formula; symmetry; method; result; experimental value
MnPd9Bi2; P4/mmm, no. 123; r2SCAN meta-GGA; "per-atom electron population of the occupied Bi(6p) states 2.9; bismuth 6p band centre (filled states only, Fermi level at zero) -4.65 eV"; -
rock-salt AgBr; Fm-3m, no. 225; r2SCAN meta-GGA; "B/G ratio 4.49; v_l 3.02 km s⁻¹; shear sound velocity 1.25 km s⁻¹; Debye sound velocity v_D 1.42 km s⁻¹; θ_Debye 146 K; minimum lattice thermal conductivity 0.37 W/mK"; longitudinal speed of sound = 3.06 km/s (low temperature, LA phonon velocity near zone centre), Debye temperature = 144 K (298 K, calorimetric, fitted to room-temperature data)
RbCuFe2Cl8; C2/m, no. 12; r²SCAN+U+rVV10; "per-atom electron population of the occupied Rb(4p) states 6.0; VBM-referenced center of mass of the occupied Rb 4p partial DOS -10.29 eV; per-atom electron population of the occupied Cu(3d) states 9.7; VBM-referenced center of mass of the occupied Cu 3d partial DOS -0.95 eV; per-atom electron population of the occupied Fe(3d) states 5.9; VBM-referenced center of mass of the occupied Fe 3d partial DOS -6.61 eV"; -
La2MgNbO6; P2_1/c, no. 14; r2SCAN meta-GGA; "T_ord (mean field) 5.4 K; T_CW 5.3 K"; -
C9H7NaO7; P-1; r²SCAN+rVV10 shifted to the HSE06 gap; "static index of refraction (electronic only) 1.72; electronic part of the relative permittivity (ε_el) 2.97; index of refraction n for 589 nm light 1.77; static electronic birefringence 0.324; birefringence Δn at 589 nm 0.370; constringence 23"; -
YHf2Co2; I4/mmm, no. 139; r2SCAN meta-GGA; "N(E_F) with SOC 0.60 per eV per atom; cohesive energy with SOC 5.22 eV/atom"; -
Na2InCrS4; P2/m; r2SCAN meta-GGA; magnetization M 0.00 Bohr magnetons per atom; -
La2MgP2; P4/mbm, no. 127; r2SCAN meta-GGA; V/N 24.4 A^3/atom; -
La8P3OTe4; R-3m, no. 166; r²SCAN+rVV10; "V_zz(P) -0.56 ×10²¹ V/m²; asymmetry parameter η of the P EFG tensor 0.54; V_zz(O) 0.11 ×10²¹ V/m²; asymmetry parameter η of the O EFG tensor 0.00; magnitude of e²qQ/h at the O site 0.070 MHz; maximum oxygen nuclear quadrupole resonance (NQR) frequency 0.021 MHz"; -
Zr5AlSb3; P6_3/mcm, no. 193; r2SCAN meta-GGA; "Im ε_inter at ħω = 3 eV 14; Im ε_inter at ħω = 5 eV 12"; -
CmZnPO; R-3m, no. 166; r2SCAN meta-GGA; "in-plane (ab) electron effective mass 0.88 m₀; m_e*[001] 0.41 m₀"; -
Ca8Al2Ge; Immm, no. 71; r2SCAN meta-GGA; "per-atom electron population of the occupied Al(3p) states 3.9; aluminum 3p band centre (filled states only, Fermi level at zero) -1.18 eV; per-atom electron population of the occupied Ge(4s) states 1.7; germanium 4s band centre (filled states only, Fermi level at zero) -8.27 eV; per-atom electron population of the occupied Ge(4p) states 4.3; germanium 4p band centre (filled states only, Fermi level at zero) -1.99 eV"; -
SrIrGa2; R-3m; r2SCAN meta-GGA; V/N 21.8 A^3/atom; -
Mg4SnGe; R-3m, no. 166; r2SCAN meta-GGA; "shear modulus μ 41.3 GPa; elastic modulus 97.3 GPa; Poisson's ratio 0.18; density 3.38 g/cm³; inverse volume compressibility 50.3 GPa; elastic anisotropy (universal index) 0.02"; -
BaPt5Ge2; Immm, no. 71; r2SCAN meta-GGA; "width of the hyperbolic frequency range 0.00 eV; absorptive part ε_2 of the interband dielectric function averaged from 800 to 2500 nm 37"; -
YAgSnS3; Pnma, no. 62; r2SCAN meta-GGA; V/N 23.6 A^3/atom; -
Fr2NaCeF6; Fm-3m, no. 225; r²SCAN+U shifted to the HSE06 gap; "static index of refraction (electronic only) 1.54; electronic part of the relative permittivity (ε_el) 2.36; index of refraction n for 589 nm light 1.55; constringence 80; E_onset (direct absorption, α = 1/μm) 5.63 eV; calculated absorption onset relative to the band gap 1.53 eV"; -
MoRh3Al2; P4/mmm; r2SCAN meta-GGA; "11 component of the elastic stiffness tensor in Voigt notation 442 GPa; 12 component of the elastic stiffness tensor in Voigt notation 119 GPa; 13 component of the elastic stiffness tensor in Voigt notation 168 GPa; 33 component of the elastic stiffness tensor in Voigt notation 371 GPa; 44 component of the elastic stiffness tensor in Voigt notation 159 GPa; 66 component of the elastic stiffness tensor in Voigt notation 118 GPa"; -
Mg5Ga; Amm2, no. 38; r2SCAN meta-GGA; "Im ε_inter at ħω = 3 eV 3.9; Im ε_inter at ħω = 5 eV 0.76"; -
Y2Zn7In; P-4m2; r2SCAN meta-GGA; V/N 18.5 A^3/atom; -
CuGaGe13Si17; Pm, no. 6; r2SCAN meta-GGA; "per-atom electron population of the occupied Ge(4s) states 1.3; germanium 4s band centre (filled states only, Fermi level at zero) -9.20 eV; per-atom electron population of the occupied Ge(4p) states 2.7; germanium 4p band centre (filled states only, Fermi level at zero) -3.58 eV; per-atom electron population of the occupied Si(3p) states 2.8; silicon 3p band centre (filled states only, Fermi level at zero) -3.69 eV"; -
Ta7Mo; C2/m; r2SCAN meta-GGA; "Im ε_inter at ħω = 3 eV 18; Im ε_inter at ħω = 5 eV 16"; -
ZrCu4Al8; I4/mmm, no. 139; r2SCAN meta-GGA; "plasma energy 3.90 eV; root-mean-square Fermi velocity 5.43 ×10⁵ m/s; interconnect figure of merit ρλ 19.3 ×10⁻¹⁶ Ω m²; lowest free-carrier plasma energy 3.59 eV; maximum plasma energy ħω_p 4.04 eV; ρ_0λ along the best axis 18.7 ×10⁻¹⁶ Ω m²"; -
AgAu7Ga2Sn2; I4/mmm, no. 139; r2SCAN meta-GGA; "nearest-neighbour Au–Ga distance 2.48 Å; nearest-neighbour Ag–Au distance 2.80 Å; nearest-neighbour Au–Sn distance 2.83 Å"; -